Computed values

With r²SCAN, we obtain for Sr2HfZrO6 [I4/m] (remark: doubtful: the cell and its end members may not have kept one structure) a formation energy referenced to the I4/mcm phases of SrZrO3 and SrHfO3 of 0.031 meV atom⁻¹.